DFT results

crystal	space group	case	method	remark	result
tetragonal K$_{2}$OsO$_{2}$Cl$_{4}$	I4/mmm	Br incorporated on the Cl sublattice (Br$_\text{Cl}$), 1 of 16 replaced	DFT-HSE06	-	a 7.155 Å; unit-cell parameter c 8.896 Å; average distance from the dopant atom to the nearest neighboring atom 2.511 Å; relative change in volume per atom 1.260 %
rhombohedral Cs$_{4}$CdNi$_{3}$F$_{12}$	R$\bar{3}$m	Pt incorporated on the Ni sublattice (Pt$_\text{Ni}$) (site 1 of 2), 1 of 6 replaced	DFT-r2SCAN	-	a 6.192 Å; unit-cell parameter c 30.71 Å; avg. dopant–NN distance (6 neighbors) 2.217 Å; relative change in volume per atom 2.208 %
K2SCl6	C2/m	-	PET-OMAD-S (machine-learned potential)	-	mean atomic volume 24.9 A^3/atom
RbSO4F	P-1, No. 2	P_O defect (site 4 of 4), site fraction 1/16	optPBE-vdW	doubtful: it includes the strain energy of another functional's geometry	substitutional energy -0.20 eV